GaBrI$_{2}$ [C2/m, #12], at 4.5 GPa / LDA (remark: without LO-TO splitting) / top zone-centre optical mode 297 1/cm
RbZnSb [F-43m] / PET-OMat-S (machine-learned potential) (remark: without LO-TO splitting) / top zone-centre optical mode 121 1/cm
CaAuZn$_{2}$Pb [I4mm, #107] / HSE12s (remark: without LO-TO splitting) / top zone-centre optical mode 143 1/cm
chalcopyrite CuBSe$_{2}$, -4.5% [001] uniaxial strain / PBEsol (remark: without LO-TO splitting) / top zone-centre optical mode 599 1/cm
TiMnGa [I4mm, #107] / PBEsol (remark: without LO-TO splitting) / top zone-centre optical mode 327 1/cm
CeNiO$_{3}$ [R-3c, #167] / PBEsol (remark: not the ground state; doubtful; without LO-TO splitting) / top zone-centre optical mode 567 1/cm
Hf$_{2}$ZrTe$_{3}$H$_{6}$ [Cm, #8] / PBEsol (remark: without LO-TO splitting) / top zone-centre optical mode 1312 1/cm
ordered Ba$_{0.5}$Sr$_{0.5}$Sn$_{2}$As$_{2}$ [P2/m, #10] / r2SCAN+rVV10 (remark: without LO-TO splitting) / top zone-centre optical mode 194 1/cm